At the DFT (r2SCAN) level, monoclinic Co2NiSe4 [C2/m] shows a mean distance d_avg of the 8 nearest atoms from the Ni site of 2.541 angstrom.